Simulation summary

Task: estimate the harmonic transition-state theory on optB88-vdW//rev-vdW-DF2 result for the reaction Rh(MeCp)(chd)* → Rh(chd)* + (MeCp)* on Rh(111) precovered with 10.2 H per nm² (1.57 nm² cell, chd: 1,3-cyclohexadiene) (remark: the same calculation in rev-vdW-DF2 missed its lab check on clean surfaces' barriers; the path may rise further; only an estimate, as no saddle converged; may be too fast, as any rise to the separated fragments isn't counted).
Answer: log10 of the forward rate constant in s⁻¹ (200 °C) 6.5, log10 of the forward rate constant in s⁻¹ (300 °C) 7.4 and log10 of the forward rate constant in s⁻¹ (400 °C) 8.0

Task: estimate the harmonic transition-state theory on r2SCAN+rVV10//rev-vdW-DF2 result for the reaction Mo((CH3)3CN)2(N(CH3)2)2* + O* → Mo(CH3C(CH2)(CH3)N)((CH3)3CN)(N(CH3)2)2* + OH* on Mo(321) precovered with 7.8 O per nm² (1.67 nm² cell) (remark: the same calculation in rev-vdW-DF2 missed its lab check on clean surfaces' barriers; the layer rearranges into a higher form than its reference, and a lower one may exist; it may split as it lands; may be too fast, as any rise to the separated fragments isn't counted).
Answer: log10 of the forward rate constant in s⁻¹ (200 °C, per site at unit coverages) -1.5, log10 of the forward rate constant in s⁻¹ (300 °C, per site at unit coverages) 0.9 and log10 of the forward rate constant in s⁻¹ (400 °C, per site at unit coverages) 2.6

Q: What does harmonic transition-state theory on RPBE//rev-vdW-DF2 give for the reaction Ru(Me-amd)2(CO)2* → Ru(Me-amd)(CO)2* + Me-amd* on Ru(0001) precovered with 4.4 C2H5 per nm² (1.59 nm² cell, Me-amd: N,N'-dimethylacetamidinate) (remark: the layer rearranges into a higher form than its reference, and a lower one may exist; the search may have missed a lower arrangement of the layer; DFT didn't follow the whole path; may be too fast, as any rise to the separated fragments isn't counted; the reactant is unbound in this method, so this means little)?
A: The log10 of the forward rate constant in s⁻¹ (200 °C) is 9.5, the log10 of the forward rate constant in s⁻¹ (300 °C) is 10.2 and the log10 of the forward rate constant in s⁻¹ (400 °C) is 10.7.

Task: estimate the harmonic transition-state theory on rev-vdW-DF2 result for bond cleavage in SiH₄* to yield SiH₃* and H* on Ir(211) with an acetylacetonate adlayer of 1.6 ligands nm⁻² (1.82 nm² cell, acac: acetylacetonate) (remark: this method missed its lab check on clean surfaces' barriers; the layer rearranges into a lower form than its reference; it may split as it lands; the layer has a lower arrangement that the search missed; counts from the reactant's rearranged layer; the search may have missed a lower arrangement of the layer; the saddle is mainly another motion than the bond's breaking; further bonds break past the saddle).
Answer: log10 of the forward rate constant in s⁻¹ (200 °C) 6.8, log10 of the forward rate constant in s⁻¹ (300 °C) 7.5 and log10 of the forward rate constant in s⁻¹ (400 °C) 8.1

Task: estimate the harmonic transition-state theory on optB88-vdW//rev-vdW-DF2 result for decomposition of Al(C₂H₅)₂(CH₃O)* to Al(C₂H₅)₂* + CH₃O* on D0₂₃-structured (I4/mmm) ZrAl₃(110) with Al termination (remark: the same calculation in rev-vdW-DF2 missed its lab check on barriers; a reactant or product has no intact minimum).
Answer: log10 of the forward rate constant in s⁻¹ (200 °C) 6.9, log10 of the forward rate constant in s⁻¹ (300 °C) 7.9, log10 of the forward rate constant in s⁻¹ (400 °C) 8.6 and log10 of the reaction probability per collision from the gas (300 °C) 0.0

Task: estimate the harmonic transition-state theory on r2SCAN+rVV10//rev-vdW-DF2 result for the surface step Rh(CH₂CHCH₂)(CO)₂(ads) → Rh(CH₂CHCH₂)(CO)(ads) + CO(ads) on Al/Rh-terminated RhAl(110) with a preadsorbed CH₃ coverage of 5.9 nm⁻² (slab cell with a surface area of 1.01 nm²) (remark: the same calculation in rev-vdW-DF2 missed its lab check on clean surfaces' barriers; the saddle has no imaginary mode on a rigid slab; may be too fast, as any rise to the separated fragments isn't counted).
Answer: log10 of the forward rate constant in s⁻¹ (200 °C) 8.9, log10 of the forward rate constant in s⁻¹ (300 °C) 9.6, log10 of the forward rate constant in s⁻¹ (400 °C) 10.0 and log10 of the reaction probability per collision from the gas (300 °C, if the layer doesn't block it) 0.0

Task: estimate the harmonic transition-state theory on r2SCAN+rVV10//rev-vdW-DF2 result for Hf(NH)Br₃(ads) → HfBr₃(ads) + NH(ads) on mixed-terminated (Hf/N) HfN(100) (remark: the same calculation in rev-vdW-DF2 missed its lab check on barriers; only an estimate, as no saddle converged).
Answer: log10 of the forward rate constant in s⁻¹ (200 °C) -14.2, log10 of the forward rate constant in s⁻¹ (300 °C) -9.5, log10 of the forward rate constant in s⁻¹ (400 °C) -6.3 and log10 of the backward rate constant in s⁻¹ (300 °C, per site at unit coverages) 8.9

Q: What does harmonic transition-state theory on optB88-vdW//rev-vdW-DF2 give for the O-transfer step from adsorbed CCHCHCHO to the Pt(111) surface, CCHCHCHO* → CHCHCHC* + O* (remark: the same calculation in rev-vdW-DF2 missed its lab check on barriers)?
A: The log10 of the forward rate constant in s⁻¹ (200 °C) is -3.3, the log10 of the forward rate constant in s⁻¹ (300 °C) is -0.4, the log10 of the forward rate constant in s⁻¹ (400 °C) is 1.6 and the log10 of the backward rate constant in s⁻¹ (300 °C, per site at unit coverages) is 3.6.

Task: estimate the harmonic transition-state theory on optB88-vdW//rev-vdW-DF2 result for the reaction Ru(C6H6)(chd)* → Ru(cyclo[CH2CHCHCHCHCH])(C6H6)* + H* on Al-terminated RuAl(100) precovered with 6.2 CH3 per nm² (1.61 nm² cell, chd: 1,3-cyclohexadiene) (remark: the same calculation in rev-vdW-DF2 missed its lab check on clean surfaces' barriers; may be too fast, as any rise to the separated fragments isn't counted).
Answer: log10 of the forward rate constant in s⁻¹ (200 °C) 4.7, log10 of the forward rate constant in s⁻¹ (300 °C) 6.1 and log10 of the forward rate constant in s⁻¹ (400 °C) 7.2

Task: estimate the harmonic transition-state theory on RPBE//rev-vdW-DF2 result for the reaction CH2NH2* → CHNH2* + H* on Si-terminated Mo5Si3(110).
Answer: log10 of the forward rate constant in s⁻¹ (200 °C) 3.3, log10 of the forward rate constant in s⁻¹ (300 °C) 4.9, log10 of the forward rate constant in s⁻¹ (400 °C) 6.0 and log10 of the backward rate constant in s⁻¹ (300 °C, per site at unit coverages) 4.3

Q: What does harmonic transition-state theory on r2SCAN+rVV10//rev-vdW-DF2 give for Al(N(CH₃)₃)* → Al* + N(CH₃)₃* on Al-terminated Ni₂Al₃(10-11) (remark: the same calculation in rev-vdW-DF2 missed its lab check on barriers)?
A: The log10 of the forward rate constant in s⁻¹ (200 °C) is 5.1, the log10 of the forward rate constant in s⁻¹ (300 °C) is 6.6, the log10 of the forward rate constant in s⁻¹ (400 °C) is 7.7 and the log10 of the backward rate constant in s⁻¹ (300 °C, per site at unit coverages) is 6.8.

Task: estimate the harmonic transition-state theory on rev-vdW-DF2 result for the reaction COOH* → CO* + OH* on Si/Ti-terminated C54-TiSi2(131) (axes a < b < c) (remark: this method missed its lab check on barriers).
Answer: log10 of the forward rate constant in s⁻¹ (200 °C) 9.0, log10 of the forward rate constant in s⁻¹ (300 °C) 9.8, log10 of the forward rate constant in s⁻¹ (400 °C) 10.4 and log10 of the backward rate constant in s⁻¹ (300 °C, per site at unit coverages) -3.4